DFT results

When SrSbH2TeO7F (No. 14) is calculated with HSE06, the calculated smallest direct gap is 4.35 eV.